Calculated properties

At the DD-r²SCANH with spin-orbit coupling level, tetragonal HfBa2S4 (space group No. 139) shows a calculated band gap of 2.04 eV.